DFT results

r2SCAN run on RbCuSe in F-43m, #216 (remark: without LO-TO splitting) finished: highest optical phonon frequency at Γ = 163 1/cm
PET-OMAD-S (machine-learned potential) run on Mn5Si3-type Y5Si3, -1% [0001] uniaxial strain finished: strain energy per atom = 0.708 meV atom⁻¹, uniaxial stress σ (positive in tension) = -0.944 GPa